DFT results

With HSE06, we obtain for ZrO2 (space group P42/nmc) (at 5 GPa) a calculated bandgap energy of 5.74 eV. Experimentally, ZrO2 (tetragonal, P42/nmc) at ambient pressure has a band gap of 5.8 eV. With GAM, we obtain for tetragonal TlAgCs2Cl4F2 (space group I4/mmm) a calculated bandgap energy of 0.83 eV.